Simulation summary

- CrS6Ta3 [P6322]: DFT (r2SCAN) density 7.44 g/cm³, energy above competing phases -28 meV/atom, cohesive energy 5.77 eV/atom, states at Fermi level 0.17 per eV per atom
- CaSi3Sr [Cmcm]: DFT (LDA) density 3.24 g/cm³, energy above competing phases 16 meV/atom, states at Fermi level 0.41 per eV per atom
- Ga2HoPd [Cmcm]: DFT (r2SCAN) density 9.45 g/cm³, energy above competing phases -32 meV/atom, states at Fermi level 0.37 per eV per atom
- Zn2P2Se6 [C2/m]: r2SCAN+rVV10 density 4.82 g/cm³, energy above competing phases -12 meV/atom, cohesive energy 3.05 eV/atom
- CeNp3O8 [Cmmm]: DFT (r2SCAN) density 10.16 g/cm³, energy above competing phases 0 meV/atom, cohesive energy 7.02 eV/atom
- Sc3Zr2Si3 [P63/mcm]: DFT (r2SCAN) density 4.24 g/cm³, energy above competing phases 50 meV/atom, cohesive energy 5.48 eV/atom, states at Fermi level 0.84 per eV per atom
- BaO8P2Si [C2/m]: DFT (r2SCAN) density 3.93 g/cm³, energy above competing phases -19 meV/atom, cohesive energy 5.85 eV/atom
- Ga2Se2Te [Cc]: DFT (r2SCAN) density 5.17 g/cm³, energy above competing phases 41 meV/atom, cohesive energy 3.18 eV/atom
- Ba15CaCu8O24 [C2]: r2SCAN+U density 6.17 g/cm³, energy above competing phases 14 meV/atom
- CaPt4Ga2 [I4/mmm]: DFT (r2SCAN) density 13.60 g/cm³, energy above competing phases 191 meV/atom, cohesive energy 5.02 eV/atom, states at Fermi level 0.35 per eV per atom
- PrIrP [I41md]: DFT (r2SCAN) density 9.97 g/cm³, energy above competing phases 58 meV/atom, states at Fermi level 0.56 per eV per atom
- zinc-blende GeSi [F-43m]: r2SCAN+rVV10 density 3.95 g/cm³, energy above competing phases 14 meV/atom, cohesive energy 4.43 eV/atom
- As2MnRu [P21/m]: DFT (r2SCAN) density 7.88 g/cm³, energy above competing phases 57 meV/atom, cohesive energy 4.18 eV/atom, states at Fermi level 0.32 per eV per atom
- BrSY [Pmmn]: r2SCAN+rVV10 density 3.82 g/cm³, energy above competing phases -9 meV/atom, cohesive energy 5.27 eV/atom [lab value: density 3.79 g/cm³ (FeOCl type, X-ray density)]
- Au7Hg [Fm-3m]: DFT (PBEsol) density 18.83 g/cm³, energy above competing phases 12 meV/atom, states at Fermi level 0.33 per eV per atom
- BrClK2 [R-3m]: DFT (r2SCAN) density 2.40 g/cm³, energy above competing phases 3 meV/atom, cohesive energy 3.19 eV/atom
- RuZn16Sn15Sb16As16 [P1]: r2SCAN+rVV10 density 5.72 g/cm³, energy above competing phases 43 meV/atom, cohesive energy 2.93 eV/atom
- FeO6Sb2 [P42/mnm]: DFT (r2SCAN) density 6.36 g/cm³, energy above competing phases 16 meV/atom, cohesive energy 4.53 eV/atom, states at Fermi level 0.18 per eV per atom
- Mg32PbRh31Si32 [Cm]: DFT (r2SCAN) density 5.66 g/cm³, energy above competing phases 19 meV/atom, cohesive energy 4.62 eV/atom, states at Fermi level 0.35 per eV per atom
- Hf15N8Pd [Imm2]: DFT (r2SCAN) density 13.11 g/cm³, energy above competing phases 183 meV/atom, cohesive energy 6.98 eV/atom, states at Fermi level 0.46 per eV per atom
- CCr2PrSi2 [P4/mmm]: r2SCAN+rVV10 density 5.94 g/cm³, energy above competing phases 15 meV/atom, states at Fermi level 0.43 per eV per atom
- N3TiY2 [I4/mmm]: DFT (r2SCAN) density 5.71 g/cm³, energy above competing phases 186 meV/atom, cohesive energy 6.32 eV/atom, states at Fermi level 0.26 per eV per atom
- CsGeS5Ta [P-1]: DFT (r2SCAN) density 4.12 g/cm³, energy above competing phases -14 meV/atom, cohesive energy 4.41 eV/atom [lab value: density 4.363 g/cm³ (triclinic, calculated from X-ray cell)]
- N3Ti2Zr [Immm]: DFT (r2SCAN) density 6.08 g/cm³, energy above competing phases 61 meV/atom, cohesive energy 6.79 eV/atom, states at Fermi level 0.40 per eV per atom
- Sr2Zn3 [Immm]: DFT (r2SCAN) density 4.28 g/cm³, energy above competing phases -12 meV/atom, cohesive energy 1.84 eV/atom, states at Fermi level 0.79 per eV per atom
- V3MoO6 [R3]: DFT (r2SCAN) density 5.57 g/cm³, energy above competing phases 35 meV/atom, cohesive energy 6.10 eV/atom
- K2O3S [P-3m1]: DFT (r2SCAN) density 2.47 g/cm³, energy above competing phases 86 meV/atom, cohesive energy 4.06 eV/atom
- Ti2TaSe4 [C2/m]: DFT (r2SCAN) density 7.11 g/cm³, energy above competing phases 120 meV/atom, cohesive energy 5.01 eV/atom, states at Fermi level 0.42 per eV per atom
- Na2NiO4Pb [P2/m]: DFT (r2SCAN) density 6.58 g/cm³, energy above competing phases 28 meV/atom, cohesive energy 4.01 eV/atom
- Br4S9V4 [P4/nmm]: DFT (r2SCAN) density 3.04 g/cm³, energy above competing phases -35 meV/atom, cohesive energy 3.88 eV/atom
- CaRh6GeBi3 [P-6m2]: DFT (r2SCAN) density 11.11 g/cm³, energy above competing phases 49 meV/atom, cohesive energy 4.49 eV/atom, states at Fermi level 0.43 per eV per atom
- AlN3Zr4 [P63/mmc]: revTPSS density 6.37 g/cm³, states at Fermi level 0.24 per eV per atom